Computed values

* 4H-SiC, interstitial B (B(i)), 4H, q = +3, n_def = 1×10²⁰ cm⁻³, T = 300 K, RTA without phonon-carrier scattering: PBEsol (partly with r2SCAN force constants) + T-matrix and Boltzmann transport (remark: the same calculation in r2SCAN missed its lab check on dopants that give free carriers; the defect's scattering is probably a little low; from a small supercell, whose images affect the defect strongly) 50% accumulation frequency of the lattice thermal conductivity 3.9 THz, Λph at 50% cumulative κph 1100 nm